Computed values

DFT (PBEsol) predicts that monoclinic La<sub>2</sub>Ni<sub>3</sub>Pd<sub>3</sub>Au (Cm) has a density of states within about 0.4 eV of the Fermi energy of 0.764 states/eV per atom.
HSE03 predicts that a neutral selenium-on-bismuth antisite defect (site 1 of 2) in monoclinic Ni<sub>3</sub>Bi<sub>2</sub>Se<sub>2</sub> (C2/m) (calculated in a cell of 28 atoms) has a density of states within about 0.4 eV of the Fermi energy of 0.287 states/eV per atom.
DFT (PBEsol) predicts that a (110)-cut slab of TaRh<sub>2</sub>Al (with a thickness of about 10 Å) has a work function φ of 4.71 eV.
hybrid DFT (HSE06) predicts that a neutral vacant oxygen site (site 4 of 4) in tetragonal Cs<sub>2</sub>V<sub>5</sub>O<sub>13</sub> (I4mm) (calculated in a cell of 40 atoms) has a calculated energy separation between the highest filled and lowest empty states of 2.174 eV, a total spin moment m<sub>s</sub> of the cell of 2 Bohr magnetons and a maximum site-projected spin moment of 0.723 Bohr magnetons.
hybrid DFT (HSE06) predicts that the (100) surface of TbNi2B2C (I4/mmm) (5.2 Å film) has a density of states within about 0.2 eV of the Fermi energy of 0.352 states/eV per atom, an electron spin polarization in an energy window around E<sub>F</sub> of -0.51 % and a maximum site-projected spin moment of 6.035 Bohr magnetons.
optPBE-vdW predicts that MoW2Pt6Cu3 (Cmmm) has a density of states within about 0.4 eV of the Fermi energy of 0.565 states/eV per atom and a mixing energy relative to WPt<sub>2</sub>Cu and MoPt<sub>2</sub>Cu in the P4/mmm structure of -1.507 meV atom⁻¹.
DFT (PBEsol) predicts that Ge substituting for C (site 1 of 2) in Y2C3N6 (C2/m) (1 in 9) has a substitution energy E<sub>sub</sub> of 2.80 eV.
hybrid DFT (HSE06) gives triclinic Pd<sub>8</sub>CdGa<sub>3</sub> (P1) a density of states within about 0.4 eV of the Fermi energy of 0.233 states/eV per atom and a mixing energy relative to Pd<sub>2</sub>Cd and Pd<sub>2</sub>Ga in the C2/m structure of -0.653 meV atom⁻¹.
SevenNet-l3i5 (machine-learned potential) gives monoclinic Zr<sub>2</sub>Ir<sub>2</sub>Al<sub>3</sub>Ga (Cm) an incompressibility of 140 GPa.
DFT (r2SCAN) gives a (110)-oriented surface of zinc-blende ZnPo (slab thickness = 20.0 Å) an electron affinity (EA) of 4.16 eV.
MS1 predicts that a copper-for-magnesium substitution in rhombohedral MgSc<sub>2</sub>SnO<sub>6</sub> (R3) (site fraction 1/4) has a calculated largest E<sub>g</sub> near the Fermi energy of 2.177 eV and a calculated energy separation between the highest filled and lowest empty states of 0.000 eV.
r2SCAN+D3(BJ) predicts that a neutral selenium-on-sulfur antisite defect (site 2 of 7) in monoclinic TaW<sub>3</sub>S<sub>7</sub>Se (Pm) (calculated in a cell of 24 atoms) has a mean radial displacement of the defect's first coordination shell (positive outward) of 0.026 Å and a maximum displacement of a host atom from its unrelaxed position of 0.028 Å.
PET-OMat-S (machine-learned potential) predicts that trigonal CoPd (P-3m1) has a formation energy of 0.07 eV atom⁻¹.
DFT (PBEsol) gives monoclinic Cs<sub>2</sub>In<sub>2</sub>As<sub>2</sub>O (C2/m) a lowest zone-center optical phonon frequency (negative if imaginary) of 46.96 cm⁻¹.
hybrid DFT (HSE06) gives a germanium-for-indium substitution in orthorhombic Sc<sub>3</sub>InO<sub>2</sub> (Pmmn) (site fraction 1/4) a substitution energy E<sub>sub</sub> of 0.16 eV.
DFT (PBEsol) gives tetragonal Fe<sub>2</sub>Ir<sub>3</sub>Zn (P4/mmm) a density of states within about 0.2 eV of the Fermi energy of 0.908 states/eV per atom, an electron spin polarization in an energy window around E<sub>F</sub> of 2.64 % and a maximum site-projected spin moment of 1.760 Bohr magnetons.